Computed values

Crystal & Space group & System & Method & Remark & Result \\
\hline
ordered Cs$_{0.5}$Rb$_{1.5}$Te & #115 & - & DFT-HSE06 & - & calculated band gap 2.53 eV \\
ordered GaAs$_{0.5}$Sb$_{0.5}$ & #8 & -1.5% uniaxial strain along [100] & r²SCAN+D4 & - & energy relative to the unstrained cell 2.144 meV/atom; uniaxial stress, positive in tension -1.811 GPa \\
ZnV$_2$N & #194 & - & MACE-MPA-0 (machine-learned potential) & without LO-TO splitting & highest zone-center phonon frequency 495 cm-1 \\
Au$_2$MgS$_4$ & #88 & - & DFT-r2SCAN & - & density 6.689 g/cm³; mean distance to the nearest neighbour 2.395 Å; lattice constant a 6.708 Å; lattice constant c 12.06 Å; mean distance from the S site to its 3 nearest neighbours 2.459 Å \\
CaPd2As2P2 & Immm & - & optB86b-vdW & - & density of states within about 0.4 eV of the Fermi level 0.272 states/eV per atom \\
V$_3$B$_2$ & #127 & - & AM05 & - & density of states within about 0.2 eV of the Fermi level 0.367 states/eV per atom \\
ordered Zn$_{0.75}$Cd$_{0.25}$S & #215 & - & DFT-r2SCAN & - & volume 20.9 Å³/atom \\
In$_4$SSe$_3$Te$_2$ & #160 & - & r²SCAN+D3(BJ) & - & formation energy -0.56 eV/atom \\